{"compound": "rhombohedral Sc₂SbTe", "space_group": "R-3m", "method": "Meep, on r2SCAN", "wire-grid extinction ratio (ER) at λ = 365 nm [dB]": 24.6, "wire grid polarizer transmission (365 nm) [%]": 66}
{"compound": "orthorhombic CaAlO(BO₃)", "space_group": "Ccc2", "method": "HSE06", "calculated lowest direct bandgap [eV]": 6.59}
{"compound": "orthorhombic lithium orthotitanate (Li₄TiO₄)", "space_group": "Cmcm", "system": "(110) surface", "method": "r2SCAN", "surface energy γ [J/m^2]": 0.6}
{"compound": "orthorhombic HgTl₂In", "space_group": "Cmmm", "method": "r2SCAN", "enthalpy of formation [eV/atom]": 0.0}
{"compound": "Sr8Bi10O27", "space_group": "R-3", "method": "r2SCAN", "magnetization M [μB per atom]": 0.0}
{"compound": "(103)-oriented tetragonal NaGeBO₄ surface", "space_group": "I-4", "method": "r2SCAN", "remark": "may be polar", "surface energy γ [J/m^2]": 1.4}
{"compound": "orthorhombic SrZn₂O₃", "space_group": "Immm", "method": "HSE06", "hole Fermi surface complexity factor (HSE06)": 5.0, "smallest principal hole effective mass (HSE06) [mₑ]": 0.44, "largest principal hole effective mass (HSE06) [mₑ]": 5.40, "minimum same-k energy spacing between the topmost valence band and the next near the valence band maximum in HSE06 [eV]": 0.64, "assured hole Fermi surface complexity factor (HSE06)": 5.0, "assured hole DOS mass mdh calculated with the HSE06 hybrid functional [mₑ]": 3.23}
{"compound": "tetragonal Au₄GeO₄", "space_group": "P4₂/n", "method": "strained cells' stresses (r2SCAN)", "longitudinal modulus used as AMSET input [GPa]": 100}
{"compound": "(211)-oriented cubic ZrMo₇ surface", "space_group": "Im-3m", "method": "r2SCAN", "surface energy γ [J/m^2]": 2.9}
{"compound": "orthorhombic La₃WO₇", "space_group": "Cmcm", "method": "HSE06", "calculated electronic band gap [eV]": 1.1}
{"compound": "(0001)-oriented rhombohedral Ta₂Be₃Zn surface", "space_group": "R-3m", "method": "r2SCAN+rVV10", "surface energy γ [J/m^2]": 2.8}
{"compound": "rhombohedral ordered LiTa₀.₂₅Nb₀.₇₅O₃", "space_group": "R3", "method": "HSE06", "optical permittivity ε_opt": 4.49, "min. optical phonon freq. (Γ point) [cm-1]": 126, "wavenumber of the highest vibrational mode at the Brillouin zone center with TO–LO splitting [cm-1]": 920}
{"compound": "orthorhombic ordered Mg₀.₅Zn₀.₅Te₀.₅Se₀.₅", "space_group": "Pca2₁", "system": "temperature: 300", "method": "r2SCAN", "c-axis lattice thermal conductivity at 300 K from the Boltzmann transport equation with r2SCAN [W m-1 K-1]": 9.98}
{"compound": "orthorhombic tin tungstate", "method": "r2SCAN", "largest eigenvalue of κ_lat (r2SCAN, phonon BTE, T = 300 K) [W m-1 K-1]": 1.80}
{"compound": "monoclinic Ca₂VN₃", "space_group": "C2/c", "method": "r2SCAN", "largest eigenvalue of κ_lat (r2SCAN, phonon BTE, T = 300 K) [W m-1 K-1]": 3.49}
{"compound": "zincblende indium phosphide", "space_group": "F-43m", "method": "derived from AMSET without the carriers' screening of phonons (r2SCAN's bands fitted to HSE06's, with spin-orbit coupling), and from the phonons' Boltzmann equation (r2SCAN+rVV10)", "dimensionless figure of merit at 600 K, optimised over electron concentration, with the phonon thermal conductivity scaled from 300 K": 0.0183}